DFT results

Crystal	Symmetry	Case	Method	Remark	Isotropic ⁷⁷Se hyperfine coupling a [MHz]	Axial ⁷⁷Se hyperfine coupling b (A∥ = a + 2b) [MHz]
diamond cubic Si	Fd-3m	Se on Si's site next to interstitial O, charge +1, spin 1/2, about Cs symmetry, nucleus: Se with 4 Si at 2.43 to 2.59 Å, part of the defect, 2.59 Å from the atom with the most spin	r2SCAN on HSE06 geometries	probably depends on the cell's size; the isotropic part lacks core polarization; in a test radical the isotropic part was over 25% off the all-electron value	1440	-10.1